tetragonal Co₂AgCu₂ [I4mm]; EAM (force field) (remark: without LO-TO splitting); maximum zone-center phonon frequency (no LO-TO splitting): 272 cm^-1
trigonal BaNbP₂O₈ [P3̄m1]; r²SCAN; enthalpy of formation: -2.8 eV/atom